Calculated properties

DD-r2SCAN gives substitutional Co on the Al site in aluminum arsenide (AlAs) (spin state with total moment 2 μB for defect charge 0 and 3 μB for defect charge -1) (remark: the carrier changes its orbital on the way; such barriers missed their lab check, and real ones can be far lower) a nonradiative hole capture barrier in the Marcus approximation, charge state -1 before capture of 0.11 eV. r2SCAN-D4//ωB97X-D3(BJ) gives the abstraction Zn(CH3)2(g) + CH3(g) → Zn(CH2)(CH3)(g) + CH4(g) (remark: the same calculation in ωB97M-V missed its lab check on activation energies) an enthalpy of activation at 298 K (doublet pathway, from separated reactants) of 36.7 kJ mol⁻¹. r2SCAN on HSE06 geometries predicts that substitutional Sn on the Si site in low quartz (SiO2) (charge -1, spin 1/2, about C1 symmetry, nucleus: Sn with 4 O at 1.98 to 2.07 Å, part of the defect and with the most spin) (remark: a lower, rearranged state exists) has a net spin within the atom's Voronoi cell of 0.437 electrons. r2SCAN meta-GGA predicts that an O atom (bonded to 2 Ga and 2 Zn; 3.78 Å from the defect) at interstitial H (charge +1; as a hydroxyl; nearest metals Ga at 2.4 Å, Ga at 2.6 Å, Zn at 2.7 Å, Zn at 2.9 Å and In at 3.2 Å) in amorphous InGaZnO4 with a low mass density of 4.75 g cm⁻³ (remark: such values missed their lab check; a learned potential made the glass) has an oxygen-17 quadrupolar coupling C_Q of -3.09 MHz and a quadrupolar asymmetry parameter ηQ of 0.20. PBEsol ΔSCF on r2SCAN+rVV10 geometries predicts that an O atom (in a molecule with no bond to the surface; bonded to C; accepting 2 H bonds from O) of intact adsorbed acetic acid on α-Al2O3 (0001) (hydroxylated, bridging OH: 15.3 nm⁻²) (areal coverage of 0.73 per square nanometer) (remark: not checked against measurements) has an O 1s core-level shift (CLS) from the line of O bound to C in gas-phase AcOH of -1.57 eV. HSE06 on r2SCAN geometries predicts that an O atom (bonded to 3 Ga; 3.72 Å from the defect) at an O vacancy (charge 0; the missing O was bonded to 1 In and 2 Ga; nearest metals Ga at 1.5 Å, Ga at 1.6 Å, In at 2.7 Å, Zn at 3.3 Å and In at 3.5 Å) in amorphous indium gallium zinc oxide with an atomic ratio of In:Ga:Zn = 1:3:2 (remark: such values missed their lab check; a learned potential made the glass) has an oxygen-17 quadrupolar coupling C_Q of 5.39 MHz. r2SCAN+rVV10 gives a vacant Ga site at the (21-30)-oriented 180° domain wall in w-GaN (IDB*, kink density 1 per 2.5 cells, wall displacement via kink migration, charge -3, wall coverage one defect per 87 Å²) (remark: not checked against measurements; uncorrected for its images' field, which can attract the wall) an activation energy of the single wall step that crosses the defect, taken in the easier direction of 0.341 eV, a domain-wall step barrier through the defect, harder direction of 0.344 eV, an Ea for domain-wall motion past the defect (overall, easy direction) of 1.745 eV and an overall energy barrier for the domain wall to pass the defect, harder direction of 1.931 eV. PBE0-D3(BJ) gives gaseous Ru(dmbd)(CO)3 (dmbd: 2,3-dimethylbutadiene) a molecular dipole of 3.04 D, an E_HOMO of -6.58 eV, a calculated HOMO-LUMO gap of 5.87 eV, a zero-point energy of 445.9 kJ mol⁻¹ and a standard-state entropy at 298 K of 492 J/(mol K).